First-principles data

Formula	Symmetry	Case	Functional	Result
TlMg6AlSn8(BO3)16	R-3	-	r2SCAN meta-GGA	formation energy -2.42 eV per atom
CsIr(SO4)2	P-3, No. 147	-	HSE06 hybrid DFT	computed least direct gap 4.42 eV; computed band gap with spin-orbit coupling 4.30 eV; density 4.67 g/cm³; energy above competing phases -29 meV/atom
Mo3NiGe3Si	R3, No. 146	-	r2SCAN meta-GGA	bulk modulus 189 GPa
RhPtSi2	P2_1/m, No. 11	-	r2SCAN meta-GGA	formation energy -0.83 eV per atom
VBO4	I-4, No. 82	-	r2SCAN meta-GGA	electronic permittivity by r2SCAN 3.43
PaCr4C4	I4/m, No. 87	-	r2SCAN meta-GGA	largest atomic moment 1.30 μB; magnetisation 0.00 T; size of the spin polarisation at Fermi level 0.00 %; lead of parallel spins over the best other order -8 meV per magnetic atom
CaRh3Zn2	P6/mmm, No. 191	(11-21) surface	DFT (PBEsol)	work function 4.35 eV
SnGe6	R-3	-	r2SCAN+rVV10	density 5.45 g/cm³; energy above competing phases 30 meV/atom; cohesive energy 3.95 eV/atom